Computed values

## In2Al3GaP6 (space group Cm)
GFN1-xTB (tight binding) results
energy relative to the composition-weighted average of InGa2P3 and InAl2P3 in their C2/m forms: -41.83 meV/atom